r2SCAN run on Fe3Si (Pm-3n) finished: perceptual lightness L* = 82, redness (a*) = -1, colour coordinate b* = -3, chroma C* = 3
r2SCAN+rVV10 run on stannous thiocyanate (P1̄) finished: C11 = 15.8 GPa, C12 = 9.7 GPa, C13 = 12.4 GPa, C22 = 62.4 GPa, C23 = 8.6 GPa, C33 = 23.0 GPa